{"formula": "gaseous IrO3", "case": "name: iridium trioxide", "xc": "ωB97M-V//ωB97X-D3(BJ)", "E(cation, optimized) − E(cation, neutral geometry) [eV]": -0.30, "E(anion, optimized) − E(anion, neutral geometry) [eV]": -0.23}
{"formula": "gaseous Zr(OMe)4(OH2)", "case": "name: aquatetramethoxozirconium", "xc": "ωB97M-V//ωB97X-D3(BJ)", "E(cation, optimized) − E(cation, neutral geometry) [eV]": -1.21}
{"formula": "gaseous Fe(acac)", "case": "name: (acetylacetonato)iron", "xc": "ωB97M-V//ωB97X-D3(BJ)", "remark": "a ground state's spin is unsure", "E(cation, optimized) − E(cation, neutral geometry) [eV]": -0.36}
{"formula": "gaseous CoI", "case": "name: cobalt monoiodide", "xc": "ωB97M-V//ωB97X-D3(BJ)", "E(cation, optimized) − E(cation, neutral geometry) [eV]": -0.01}
{"formula": "gaseous ReF", "case": "name: rhenium monofluoride", "xc": "ωB97M-V//ωB97X-D3(BJ)", "remark": "a ground state's spin is unsure", "E(cation, optimized) − E(cation, neutral geometry) [eV]": -0.02, "E(anion, optimized) − E(anion, neutral geometry) [eV]": -0.30}
{"formula": "gaseous CoCl2(AsH3)", "case": "name: (arsine)dichlorocobalt", "xc": "ωB97M-V//ωB97X-D3(BJ)", "remark": "a ground state's spin is unsure", "E(cation, optimized) − E(cation, neutral geometry) [eV]": -0.25}
{"formula": "gaseous SnHCl3", "case": "name: trichlorohydridotin", "xc": "ωB97M-V//ωB97X-D3(BJ)", "E(cation, optimized) − E(cation, neutral geometry) [eV]": -0.93, "E(anion, optimized) − E(anion, neutral geometry) [eV]": -1.44}
{"formula": "gaseous Ru(NMe2)3", "case": "name: tris(dimethylamido)ruthenium", "xc": "ωB97M-V//ωB97X-D3(BJ)", "remark": "spin-contaminated", "E(cation, optimized) − E(cation, neutral geometry) [eV]": -0.74}
{"formula": "gaseous C2F4", "case": "name: tetrafluoroethylene", "xc": "ωB97M-V//ωB97X-D3(BJ)", "E(cation, optimized) − E(cation, neutral geometry) [eV]": -0.60}
{"formula": "gaseous Si(SiH3)F3", "case": "name: trifluoro(silyl)silane", "xc": "ωB97M-V//ωB97X-D3(BJ)", "E(cation, optimized) − E(cation, neutral geometry) [eV]": -1.16}
{"formula": "gaseous HfH(NMe2)2", "case": "name: bis(dimethylamido)hydridohafnium", "xc": "ωB97M-V//ωB97X-D3(BJ)", "E(cation, optimized) − E(cation, neutral geometry) [eV]": -0.22}
{"formula": "gaseous WOS", "case": "name: oxosulfidotungsten", "xc": "ωB97M-V//ωB97X-D3(BJ)", "remark": "a ground state's spin is unsure; spin-contaminated", "E(cation, optimized) − E(cation, neutral geometry) [eV]": -0.08, "E(anion, optimized) − E(anion, neutral geometry) [eV]": -0.33}
{"formula": "gaseous Fe(NO)2", "case": "name: dinitrosyliron", "xc": "ωB97M-V//ωB97X-D3(BJ)", "remark": "spin-contaminated; not a one-electron transition, so may not be a spectrum's first strong band", "E(cation, optimized) − E(cation, neutral geometry) [eV]": -1.48}
{"formula": "gaseous MoCl6", "case": "name: molybdenum hexachloride", "xc": "ωB97M-V//ωB97X-D3(BJ)", "energy of the optimised, rearranged cation relative to the vertically ionised molecule [eV]": -2.44, "E(anion, optimized) − E(anion, neutral geometry) [eV]": -0.23}
{"formula": "gaseous Cu(PMe3)", "case": "name: (trimethylphosphine)copper", "xc": "ωB97M-V//ωB97X-D3(BJ)", "E(cation, optimized) − E(cation, neutral geometry) [eV]": -0.11}
{"formula": "gaseous P(NMe2)3", "case": "name: tris(dimethylamino)phosphine", "xc": "ωB97M-V//ωB97X-D3(BJ)", "E(cation, optimized) − E(cation, neutral geometry) [eV]": -0.79}
{"formula": "gaseous CFBrI", "case": "name: bromofluoroiodomethyl radical", "xc": "ωB97M-V//ωB97X-D3(BJ)", "E(cation, optimized) − E(cation, neutral geometry) [eV]": -0.74, "E(anion, optimized) − E(anion, neutral geometry) [eV]": -1.33}
{"formula": "gaseous SF2Br", "case": "name: bromodifluorosulfur", "xc": "ωB97M-V//ωB97X-D3(BJ)", "E(cation, optimized) − E(cation, neutral geometry) [eV]": -2.54, "E(anion, optimized) − E(anion, neutral geometry) [eV]": -1.03}
{"formula": "gaseous RuF2(OH)", "case": "name: difluoro(hydroxo)ruthenium", "xc": "ωB97M-V//ωB97X-D3(BJ)", "E(cation, optimized) − E(cation, neutral geometry) [eV]": -0.68}
{"formula": "gaseous MnO(OH)2", "case": "name: dihydroxooxomanganese", "xc": "ωB97M-V//ωB97X-D3(BJ)", "remark": "a ground state's spin is unsure; spin-contaminated", "E(cation, optimized) − E(cation, neutral geometry) [eV]": -0.30}
{"formula": "gaseous Mo(NtBu)H2", "case": "name: (tert-butylimido)dihydridomolybdenum", "xc": "ωB97M-V//ωB97X-D3(BJ)", "E(cation, optimized) − E(cation, neutral geometry) [eV]": -1.48, "E(anion, optimized) − E(anion, neutral geometry) [eV]": -0.25}
{"formula": "gaseous Mo(NtBu)2Br2", "case": "name: dibromobis(tert-butylimido)molybdenum", "xc": "ωB97M-V//ωB97X-D3(BJ)", "E(cation, optimized) − E(cation, neutral geometry) [eV]": -0.60, "E(anion, optimized) − E(anion, neutral geometry) [eV]": -0.58}
{"formula": "gaseous Hf(SH)", "case": "name: (sulfanyl)hafnium", "xc": "ωB97M-V//ωB97X-D3(BJ)", "remark": "spin-contaminated; the neutral has a lower form", "E(cation, optimized) − E(cation, neutral geometry) [eV]": -0.10}
{"formula": "gaseous Ir(SiH3)(CO)3", "case": "name: tricarbonyl(silyl)iridium", "xc": "ωB97M-V//ωB97X-D3(BJ)", "E(cation, optimized) − E(cation, neutral geometry) [eV]": -0.43, "E(anion, optimized) − E(anion, neutral geometry) [eV]": -0.31}
{"formula": "gaseous RuEt", "case": "name: ethylruthenium", "xc": "ωB97M-V//ωB97X-D3(BJ)", "remark": "a species has a lower, rearranged form", "energy of the optimised, rearranged cation relative to the vertically ionised molecule [eV]": -0.79}
{"formula": "gaseous AlMe(nPr)", "case": "name: methyl(propyl)aluminium", "xc": "ωB97M-V//ωB97X-D3(BJ)", "E(cation, optimized) − E(cation, neutral geometry) [eV]": -0.96, "E(anion, optimized) − E(anion, neutral geometry) [eV]": -0.35}
{"formula": "gaseous YCl2(NCO)", "case": "name: dichloro(isocyanato)yttrium", "xc": "ωB97M-V//ωB97X-D3(BJ)", "E(cation, optimized) − E(cation, neutral geometry) [eV]": -0.57, "E(anion, optimized) − E(anion, neutral geometry) [eV]": -0.14}
{"formula": "gaseous SiCl3(NH3)", "case": "name: amminetrichlorosilicon", "xc": "ωB97M-V//ωB97X-D3(BJ)", "E(cation, optimized) − E(cation, neutral geometry) [eV]": -2.65, "energy change of the anion on relaxation from the neutral geometry (anion consists of weakly bound fragments) [eV]": -1.59}
{"formula": "gaseous MoF2(NH2)", "case": "name: amidodifluoromolybdenum", "xc": "ωB97M-V//ωB97X-D3(BJ)", "E(cation, optimized) − E(cation, neutral geometry) [eV]": -0.49}
{"formula": "gaseous Ga(NH2)2", "case": "name: diamidogallium", "xc": "ωB97M-V//ωB97X-D3(BJ)", "E(cation, optimized) − E(cation, neutral geometry) [eV]": -1.34, "E(anion, optimized) − E(anion, neutral geometry) [eV]": -0.42}
{"formula": "gaseous Ru(dmbd)(CO)2", "case": "name: dicarbonyl(2,3-dimethylbutadiene)ruthenium", "xc": "ωB97M-V//ωB97X-D3(BJ)", "E(cation, optimized) − E(cation, neutral geometry) [eV]": -1.10, "E(anion, optimized) − E(anion, neutral geometry) [eV]": -0.23}
{"formula": "gaseous SF2", "case": "name: sulfur difluoride", "xc": "ωB97M-V//ωB97X-D3(BJ)", "E(cation, optimized) − E(cation, neutral geometry) [eV]": -0.29}